r2SCAN meta-GGA predicts that wurtz-stannite Cu2MgSiSe4 has a thermal-expansion term (dE_g/dT)_TE at 300 K of -0.10 meV/K, a thermal-expansion term of the zero-point band-gap renormalisation of -25 meV and a thermal expansion contribution to the band gap renormalization at 300 K (including zero-point expansion) of -41 meV.
r2SCAN meta-GGA predicts that β-gallium(II) sulfide (P63/mmc, #194) has a constant-volume temperature coefficient of the bandgap at 300 K of -0.45 meV/K, a constant-volume zero-point band-gap renormalisation of -106 meV and a fixed-lattice el-ph ΔEg(300 K) including ZPR of -194 meV.
Measurements on CuInS2 (I-42d) find an electronic permittivity of 6.3 (298 K, from refractive index squared). r2SCAN meta-GGA predicts that CuAu-type copper indium sulfide has a rate of change of band-gap energy with temperature at 300 K of -0.10 meV/K, a band gap ZPR of -54 meV, a band-gap renormalisation ΔEg at T = 300 K of -62 meV, a ΔEg (0 K → 300 K) of -8 meV and an isotropic average of the electronic dielectric tensor of 9.10.
r2SCAN meta-GGA gives Lu4Hf3O12 (P-1, #2) a rate of change of band-gap energy with temperature at 300 K of -1.01 meV/K, a band gap ZPR of -657 meV, a band-gap renormalisation ΔEg at T = 300 K of -832 meV, a ΔEg (0 K → 300 K) of -175 meV and an isotropic average of the electronic dielectric tensor of 4.20.